amorphous In-Ga mixed oxide with a molar In-to-Ga ratio of 1:5, H atom (neighbours Ga at 1.69 Å (which has 4 O), Ga at 1.82 Å (4 O); nearest O at 2.65 and 2.68 Å) at an O vacancy holding one H (charge 0; as H on metal; the missing O was bonded to 3 Ga; nearest metals Ga at 1.9 Å, Ga at 1.9 Å, Ga at 2.0 Å, Ga at 3.1 Å and Ga at 3.6 Å) / HSE06 on r²SCAN geometries (remark: not checked against measurements; a learned potential made the glass; this form is never the stable one in HSE06) / A$_{iso}$(¹H) 76 MHz / principal value of A(¹H) with the smallest magnitude 68.3 MHz / principal value of A(¹H) with the second-largest magnitude 71.0 MHz / principal value of A(¹H) with the largest magnitude 88.8 MHz
β-gallia in C2/m, N-for-O substitution complexed with a N-for-O substitution, charge -1, spin 1/2, on the O site with 3 Ga at a mean 1.87 Å and the O site with 3 Ga at a mean 1.87 Å, about C2h symmetry, nucleus: O with 3 Ga at 1.86 to 1.94 Å, 3.07 Å from the atom with the most spin, mean of 4 alike / DD-PBE0 on HSE06 geometries (remark: this charge is never the stable one) / a$_{iso}$(¹⁷O) -1.37 MHz / ¹⁷O axial hyperfine parameter b with A∥ = a + 2b -1.10 MHz / ¹⁷O C$_Q$ 5.24 MHz / net unpaired spin inside the atomic Voronoi polyhedron 0.005 electrons
the aqueous cleavage of the Si-Si bond of Si(SiH3)(OH)2-SiH3 (a cluster model of silicon) by NH3, 3 further explicit waters, etchant at 1 mol/L, associative path / r²SCAN-D4/SMD//B3LYP-D4 (remark: this method missed its lab check) / Gibbs free energy of activation ΔG‡ at 25 °C for the greatest climb from the reactants or any previously reached minimum 89.6 kJ mol⁻¹ / log10 of the reaction rate per bond in 1/s from the Eyring equation at 25 °C with 1 M etchant -2.9
overlayer of CH$_3$C on the N-terminated (10-11) surface of ε-TaN, supercell area of 1.12 nm² / optB88-vdW//rev-vdW-DF2 (remark: not checked against measurements) / mean formation energy per adsorbate at 0.9 per nm², against CH$_4$(g) and H$_2$(g) 0.76 eV / mean formation energy per adsorbate at 3.6 per nm², against CH$_4$(g) and H$_2$(g) 0.78 eV / mean formation energy per adsorbate at 5.4 per nm², against CH$_4$(g) and H$_2$(g) 1.45 eV / mean formation energy per adsorbate at 6.3 per nm², against CH$_4$(g) and H$_2$(g) 1.68 eV / mean formation energy per adsorbate at 7.1 per nm², against CH$_4$(g) and H$_2$(g) 1.85 eV
the gas-phase reaction CHCl3 → CCl3 + H / PBE0-D3(BJ) / d(C-H) to the leaving ligand in the reactant 1.084 angstrom / cumulative Wiberg-Mayer bond order of the leaving ligand to the remaining fragment 0.90 / relaxed force constant of the breaking bond 553 N/m / QTAIM charge of the leaving ligand in the reactant 0.13 e / D$_e$ to unrelaxed fragments 419 kJ mol⁻¹
Ta solute at the (11-24)[1-100] STGB in hcp Ru, occupying Ru lattice sites, 1.55 solutes per nm² / r²SCAN + Landauer transport (remark: this method missed its lab check on pure metals' clean boundaries; may not be converged) / ΔRA relative to the clean boundary -0.006 fΩ m² / specific resistance (resistance × area) 0.737 fΩ m² / ⟨R⟩, average electron reflection probability 56.5 % / area-normalised Landauer conductance, G/A 0.7670 ×10¹⁵ S/m²
clean rutile TiO$_2$(110) / HSE06 ΔSCF on r²SCAN+rVV10 geometries (remark: its calibration, in a metal, may not carry over) / Ti 2p3/2 binding energy (interior line, about 4 Å deep, referenced to the vacuum level, calibrated to one measured line) 464.07 eV
diamond (carbon), substitutional Cl impurity, charge 0, spin 3/2, about C2v symmetry, nucleus: Cl with 4 C at 1.72 to 2.05 Å, part of the defect, 2.05 Å from the atom with the most spin / HSE06 (remark: the ground state is unsure) / eQV_zz/h for ³⁵Cl -56.8 MHz / η$_Q$ 0.29 / net unpaired spin inside the atomic Voronoi polyhedron 0.572 electrons / s contribution to the site's PAW-sphere spin magnetisation 0.115 electrons / p contribution to the site's PAW-sphere spin magnetisation 0.250 electrons / d-orbital spin population in the atom's PAW sphere 0.176 electrons
Si dangling bond (three Si back bonds) near the interface of Al$_2$O$_3$/SiO$_2$/Si(001), interface 1 (SiO$_2$ on the upper Si(001) face), 0.5 Å into the Si / HISS (remark: one site in one model; one charge is only metastable; the same calculation in HSE06 failed its lab check) / Fermi energy relative to the Si VBM at which charge states +1 and 0 are equally stable -0.07 eV
wurtzite ZnO with Mg on 33.3% of the cation sites, (0001) film at 0% biaxial strain, one quasi-random Zn32Mg16O48 cell / r²SCAN+rVV10 / mean Born effective charge of zinc at right angles to the c axis 2.01 e / mean Z*$_{33}$ of Zn (3 ∥ c) 2.06 e / mean Born effective charge of magnesium at right angles to the c axis 1.89 e / mean Z*$_{33}$ of Mg (3 ∥ c) 1.97 e / mean Born effective charge of oxygen at right angles to the c axis -1.97 e / mean Z*$_{33}$ of O (3 ∥ c) -2.03 e
cleavage of the Si–C bond in Si(CH$_2$SiH$_3$)(OH)$_2$-CH$_2$SiH$_3$ (model cluster for SiC or SiCO) by aqueous OH⁻, 3 additional explicit water molecules, 1 M etchant, associative mechanism / r²SCAN-D4/SMD//B3LYP-D4 (remark: this method missed its lab check) / G$_{rel}$ of the reactant complex (RC) at 25 °C, with the infinitely separated reactants set to zero -13.4 kJ mol⁻¹ / first transition-state free energy referenced to the reactants at infinite separation (silicon–oxygen bond formation, 25 °C) 52.7 kJ mol⁻¹ / relative Gibbs energy of the intermediate adduct (25 °C, separated reactants taken as zero) 41.9 kJ mol⁻¹ / ΔG of TS2 vs. separated reactants (Si–C cleavage + H transfer, 25 °C) 101.0 kJ mol⁻¹ / Gibbs free energy change from the separated reactants to the product complex at 25 °C -93.2 kJ mol⁻¹
polar orthorhombic (Pca21) Hf0.5Zr0.5O2 with Gd on 12.5% of the cation sites and Nb on 12.5% of the cation sites, stress-free, one quasi-random Hf12Zr12Gd4Nb4O64 cell, single domain, axis 1 the long one and 3 along the polarization as counted from fluorite / r²SCAN+rVV10 (remark: not checked against measurements) / piezoelectric strain coefficient d33,f of a laterally clamped film, along c -5.91 pm/V
conversion of gaseous IrH(PF$_3$)$_4$ + 1/8 (CH$_3$)$_3$CNH$_2$ into solid iridium and the gaseous by-products 4 PF$_3$ + 1/2 CH$_4$ + 1/8 NH$_3$ / r²SCAN+rVV10//rev-vdW-DF2 (remark: this method missed its lab check, putting depositions too far uphill) / ΔE$_{el}$ for the reaction 2.68 eV / thermodynamic driving force as ΔG of reaction at 200 °C, each gas at 1 bar -0.19 eV / thermodynamic driving force as ΔG of reaction at 300 °C, each gas at 1 bar -0.74 eV / thermodynamic driving force as ΔG of reaction at 400 °C, each gas at 1 bar -1.27 eV
Si(100)-(2×1), with one OH and one H on each dimer, and every OH on the same side of the row, reaction O-H* + MoO2Cl2 → O-MoO2Cl* + HCl, 1.18 nm² cell / r²SCAN+rVV10 / d$_{TS}$(H–Cl) of the bond formed in the reaction 1.42 angstrom / d$_{TS}$(Mo–O) of the bond formed in the reaction 2.01 angstrom / d$_{TS}$(O–H) of the bond cleaved in the reaction 1.38 angstrom / d$_{TS}$(Mo–Cl) of the bond cleaved in the reaction 2.81 angstrom / lower bound on the imaginary frequency along the reaction coordinate at the transition state 348 cm⁻¹ / ZPE correction to E$_{TS}$ (reference: separated reactants) -0.10 eV
amorphous In-Ga-Zn oxide (In:Ga:Zn = 4:2:3), Zn atom (with a share of the trapped electrons; neighbours O at 1.92, 2.01 and 2.09 Å; nearest metal In at 2.65 Å; 4.87 Å from the defect) at interstitial H (charge -1; as a hydroxyl; nearest metals In at 2.6 Å, In at 2.8 Å, Zn at 2.8 Å, In at 2.9 Å and Zn at 3.0 Å) / HSE06 ΔSCF on r²SCAN geometries (remark: not checked against measurements; a learned potential made the glass; it may ionize in a larger cell; metals trap two of the electrons, and in HSE06 such forms are almost never as stable as charge +1; without the cell's charged background, about 0.2 eV higher per unit of positive charge) / Zn 2p chemical shift in binding energy, referenced to the average of all Zn sites in the defect-free film -0.25 eV
amorphous Si3N4 with 4.3 NH2 and 4.3 NH per nm², diethyl disulfide adsorbed, 1.16 nm² cell, gas at 10 Pa / transition-state theory on optB88-vdW//r²SCAN+rVV10 (remark: not checked against measurements; one patch of a glass that a learned potential made; the slab has a lower form) / log10 of the equilibrium fractional coverage by the intact molecule at 250 °C, ignoring reactions -5.4